{"formula": "Mn2Ge", "sg": "I4/mmm", "xc": "r2SCAN", "heat of formation [eV per atom]": -0.16}
{"formula": "PuO2(IO3)2", "sg": "P21/c", "xc": "r2SCAN+rVV10", "average volume per atom [Å³/atom]": 15.6}
{"formula": "cubic CsPbF3", "xc": "HSE06", "calculated bandgap [eV]": 3.81}
{"formula": "Cs2NiFeS4", "sg": "Fddd", "xc": "r2SCAN+rVV10", "heat of formation [eV per atom]": -0.95}